gaseous Si(CH2SiMe3)F3, name: trifluoro(trimethylsilylmethyl)silane by G0W0@ωB97X-D3(BJ)//ωB97X-D3(BJ) (remark: not checked against measurements) => negative of the energy of occupied level 17 relative to vacuum, counted from the highest, degenerate levels grouped 22.4 eV, negative of the energy of occupied level 18 relative to vacuum, counted from the highest, degenerate levels grouped 23.6 eV, negative of the energy of occupied level 19 relative to vacuum, counted from the highest, degenerate levels grouped 37.4 eV, negative of the energy of occupied level 20 relative to vacuum, counted from the highest, degenerate levels grouped 38.2 eV